Task: estimate the RPBE on rescaled rev-vdW-DF2 geometries result for one Ti-for-Al substitution 5.7 Å deep in NiAl(100) with Al termination (remark: the same calculation in rev-vdW-DF2 missed its lab check on pure metals; the clean slab may be magnetic).
Answer: substitution energy (Ti taken from solid Ti, Al returned to solid Al) 0.50 eV

Q: What does r2SCAN+rVV10 on rescaled rev-vdW-DF2 geometries give for Ti in place of one Ta atom 0.6 Å below the N-terminated ε-TaN(10-11) surface (remark: the same calculation in rev-vdW-DF2 missed its lab check on pure metals)?
A: The substitution energy (Ti taken from solid Ti, Ta returned to solid Ta) is -1.32 eV and the segregation energy (from the like site 3.7 Å deep, negative if this site is favored) is -0.24 eV.

Q: What does RPBE on r2SCAN geometries give for amorphous Pd$_{80}$Si$_{20}$ with one Pd atom replaced by La (site-averaged) (remark: not checked against measurements; a learned potential made the glass)?
A: The substitution energy (against bulk La and bulk Pd) is -1.06 eV.

Q: What does rev-vdW-DF2 give for Ga in place of one Si atom in the top plane of the Mo/Si-terminated tetragonal MoSi2(110) surface (remark: this method missed its lab check on pure metals)?
A: The substitution energy (Ga taken from gaseous GaH3 minus 3/2 H2, Si returned to solid Si) is -1.44 eV and the segregation energy (from the like site 4.5 Å deep, negative if this site is favored) is -0.58 eV.

Q: What does BEEF-vdW on rescaled rev-vdW-DF2 geometries give for Nb in place of one Ni atom in the top plane of the ferromagnetic Ni(100) surface (remark: the same calculation in rev-vdW-DF2 missed its lab check on pure metals)?
A: The substitution energy (Nb taken from solid Nb, Ni returned to ferromagnetic solid Ni) is -0.47 eV and the segregation energy (from the like site 5.2 Å deep, negative if this site is favored) is 0.21 eV.

Task: estimate the r2SCAN+rVV10 on rescaled rev-vdW-DF2 geometries result for Nb in place of one Si atom 1.9 Å below the Si-terminated NbSi2(10-12) surface (remark: the same calculation in rev-vdW-DF2 missed its lab check on pure metals).
Answer: substitution energy (Nb taken from solid Nb, Si returned to solid Si) 1.61 eV and segregation energy (from the like site 4.1 Å deep, negative if this site is favored) -0.26 eV

Q: What does rev-vdW-DF2 give for In in place of one Si atom 1.6 Å below the Ni/Si-terminated NiSi(010) surface (axes b < a < c) (remark: this method missed its lab check on pure metals; metastable, as a structure with a displaced host atom lies lower)?
A: The substitution energy (In taken from gaseous InH3 minus 3/2 H2, Si returned to solid Si) is -0.65 eV and the segregation energy (from the like site 5.0 Å deep, negative if this site is favored) is 0.06 eV.

Task: estimate the BEEF-vdW on rescaled rev-vdW-DF2 geometries result for Ge in place of one Ti atom 3.1 Å below the Si/Ti-terminated TiSi(210) surface (axes b < c < a, Ge relaxes off the site) (remark: the same calculation in rev-vdW-DF2 missed its lab check on pure metals).
Answer: substitution energy (Ge taken from solid Ge, Ti returned to solid Ti) 3.57 eV and segregation energy (from the like site 5.1 Å deep, negative if this site is favored) -0.59 eV

Q: What does r2SCAN+rVV10 on rescaled rev-vdW-DF2 geometries give for substitutional Zr at the Ti site 4.0 Å below the Al-terminated Al$_{3}$Ti(110) surface (remark: the same calculation in rev-vdW-DF2 missed its lab check on pure metals)?
A: The substitution energy (Zr taken from solid Zr, Ti returned to solid Ti) is -0.07 eV.

Q: What does r2SCAN+rVV10 on rescaled rev-vdW-DF2 geometries give for Hf substituting for one Mo atom at a depth of 2.5 Å in Mo(111) (remark: the same calculation in rev-vdW-DF2 missed its lab check on pure metals)?
A: The substitution energy (Hf taken from solid Hf, Mo returned to solid Mo) is -0.03 eV and the segregation energy (from the like site 5.2 Å deep, negative if this site is favored) is 0.09 eV.

Q: What does RPBE on rescaled rev-vdW-DF2 geometries give for H substituting for one W atom at a depth of 4.6 Å in W(100) (H off-centre in the vacancy, vacancy formation energy included) (remark: the same calculation in rev-vdW-DF2 missed its lab check on pure metals)?
A: The substitution energy (H taken from gaseous ½ H2, W returned to solid W) is 3.39 eV.

Task: estimate the RPBE on rescaled rev-vdW-DF2 geometries result for a single Sc-for-Co substitution in the top atomic plane of a ferromagnetic Co(0001) slab (remark: the same calculation in rev-vdW-DF2 missed its lab check on pure metals).
Answer: substitution energy (Sc taken from solid Sc, Co returned to ferromagnetic solid Co) -0.91 eV and segregation energy (from the like site 4.0 Å deep, negative if this site is favored) -1.15 eV

Q: What does rev-vdW-DF2 give for Ni in place of one N atom 2.1 Å below the TiN(100) surface (remark: this method missed its lab check on pure metals)?
A: The substitution energy (Ni taken from ferromagnetic solid Ni, N returned to gaseous NH3 minus 3/2 H2) is 4.60 eV and the segregation energy (from the like site 4.3 Å deep, negative if this site is favored) is 0.05 eV.

Q: What does RPBE on rescaled rev-vdW-DF2 geometries give for Ir in place of one Ru atom 0.8 Å below the stepped Ru(10-15) surface (remark: the same calculation in rev-vdW-DF2 missed its lab check on pure metals)?
A: The substitution energy (Ir taken from solid Ir, Ru returned to solid Ru) is -0.31 eV and the segregation energy (from the like site 3.9 Å deep, negative if this site is favored) is -0.10 eV.

Task: estimate the BEEF-vdW on rescaled rev-vdW-DF2 geometries result for Hf substituting for one Si atom at a depth of 2.8 Å in Si/Ti-terminated C54-TiSi$_{2}$(131) (a < b < c setting) (remark: the same calculation in rev-vdW-DF2 missed its lab check on pure metals).
Answer: substitution energy (Hf taken from solid Hf, Si returned to solid Si) 1.10 eV and segregation energy (from the like site 4.6 Å deep, negative if this site is favored) -0.18 eV

Task: estimate the r2SCAN+rVV10 on rescaled rev-vdW-DF2 geometries result for Rh in place of one Ta atom 4.0 Å below the Al-terminated Al3Ta(110) surface (remark: the same calculation in rev-vdW-DF2 missed its lab check on pure metals).
Answer: substitution energy (Rh taken from solid Rh, Ta returned to solid Ta) -0.27 eV

Task: estimate the r²SCAN result for Na on Nb's site in amorphous NbN (mean over sites) (remark: not checked against measurements; a learned potential made the glass).
Answer: substitution energy (against bulk Na and bulk Nb) 1.47 eV

Q: What does rev-vdW-DF2 give for a single Zr_Rh defect on a site 2.2 Å under the stepped (211) surface of Rh (remark: this method missed its lab check on pure metals)?
A: The substitution energy (Zr taken from solid Zr, Rh returned to solid Rh) is -2.52 eV and the segregation energy (from the like site 4.5 Å deep, negative if this site is favored) is -0.56 eV.

Task: estimate the RPBE on r2SCAN geometries result for amorphous Ru$_{46}$W$_{28}$N$_{26}$ with one Ru atom replaced by Pt (site-averaged) (remark: not checked against measurements; a learned potential made the glass; the glass settled further at some sites; only 2 sites gave a value).
Answer: substitution energy (against bulk Pt and bulk Ru) 0.06 eV

Task: estimate the RPBE on rescaled rev-vdW-DF2 geometries result for substitutional H at the W site 3.1 Å below the Si-terminated (112) surface of tetragonal WSi$_{2}$ (H off-centre in the vacancy, vacancy formation energy included) (remark: the same calculation in rev-vdW-DF2 missed its lab check on pure metals).
Answer: substitution energy (H taken from gaseous ½ H2, W returned to solid W) 2.88 eV and segregation energy (from the like site 5.1 Å deep, negative if this site is favored) -0.49 eV

Q: What does r2SCAN+rVV10 on rescaled rev-vdW-DF2 geometries give for one Sc-for-Si substitution 3.0 Å deep in NiSi$_{2}$(111) with Si termination (remark: the same calculation in rev-vdW-DF2 missed its lab check on pure metals)?
A: The substitution energy (Sc taken from solid Sc, Si returned to solid Si) is -0.74 eV and the segregation energy (from the like site 4.6 Å deep, negative if this site is favored) is -0.33 eV.

Task: estimate the RPBE on rescaled rev-vdW-DF2 geometries result for substitutional Ir at the Si site 5.1 Å below the Si/Ti-terminated Ti$_{5}$Si$_{3}$(0001) surface (remark: the same calculation in rev-vdW-DF2 missed its lab check on pure metals; run without spin, though it may be magnetic).
Answer: substitution energy (Ir taken from solid Ir, Si returned to solid Si) 0.67 eV

Q: What does r2SCAN+rVV10 on rescaled rev-vdW-DF2 geometries give for H in place of one Co atom 0.1 Å below the Co/Si-terminated CoSi(100) surface (H sits at the side of the vacancy, whose formation is included) (remark: the same calculation in rev-vdW-DF2 missed its lab check on pure metals; the slab may have a lower magnetic state; the clean slab may be magnetic)?
A: The substitution energy (H taken from gaseous ½ H2, Co returned to ferromagnetic solid Co) is 0.28 eV.